Calculated properties

AlN, Na atom occupying an Al lattice site (NaAl), charge +1, spin 3/2, about C3v symmetry, nucleus: N with 3 Al at 1.88 to 1.91 Å and 1 Na at 2.19 Å, with the most spin, mean of 3 alike; r2SCAN on HSE06 geometries (remark: in a test radical the isotropic part was over 25% off the all-electron value); ¹⁴N Fermi contact hyperfine constant: 12.8 MHz; axial part b of the ¹⁴N hyperfine interaction (A∥ = a_iso + 2b): 10.9 MHz